[HSE06 on r²SCAN geometries] a-InGaZnO4 (low density, 4.75 g/cc), H atom (of a hydroxyl; nearest O at 0.972 and 2.32 Å; its O has Zn at 1.91 Å (which has 3 O), Ga at 1.95 Å (4 O)) at interstitial H (charge +1; as a hydroxyl; nearest metals Zn at 2.4 Å, Ga at 2.5 Å, Zn at 2.7 Å, Zn at 3.3 Å and Zn at 3.3 Å) (remark: such values missed their lab check, which had only other elements; a learned potential made the glass; includes a lasting rearrangement of the glass): ²H quadrupolar coupling constant (C_Q) = 0.281 MHz, asymmetry ηQ of the quadrupole coupling tensor = 0.07